K2PtBi2 [P2_1/c, #14] | HSE06 | calculated minimum direct band gap: 0.44 eV
UNi2P2 [I4/mmm] | PBE | V/N: 14.2 A^3/atom
Li2Zn2O3 [C2, #5] | r²SCAN | calculated minimum direct band gap: 2.42 eV
CsNaFe2O4 [Pma2, #28] | r²SCAN | maximum atomic magnetic moment μ_max: 3.49 μ_B | net magnetization: 0.00 T | energy change from FM to the most stable non-FM ordering: -462 meV per magnetic atom
NaFeH3 [Pm-3m, #221] | PBEsol | density ρ: 3.49 g/cm3 | total DOS at the Fermi energy: 0.77 per eV per atom
SnTa4Te4 [P4/mcc, #124] | r2SCAN+rVV10 | formation energy per atom: -0.09 eV per atom
NaBi3O6 [C2/m, #12] | rev-vdW-DF2 | magnetization M: 0.00 Bohr magnetons per atom
KNiO2 [I-42d, #122] | r²SCAN | formation energy per atom: -1.27 eV per atom